Calculations on rhombohedral MgMnO$_3$ (space group R$\bar{3}$) with r2SCAN yield a net moment of 0.60 μB per atom.